Calculated properties

CH3CH2CH2CH3 adsorbed on Ru(0001) was studied in optB88-vdW//rev-vdW-DF2 (remark: the same calculation in rev-vdW-DF2 missed its lab check), where its adsorption energy (negative values indicate binding) equals -0.61 eV and its energy of formation from CH4(g) and H2(g) equals 1.35 eV. Within rev-vdW-DF2//r2SCAN+rVV10, SiCl2 adsorbed on hydroxylated monoclinic ZrO2(-111), with 4.5 bridging OH per nm² (coverage 0.75 per nm², intact) (remark: not checked against measurements; a bond of the surface opens) is found to have an E_ads (negative for stable adsorption) of -2.14 eV.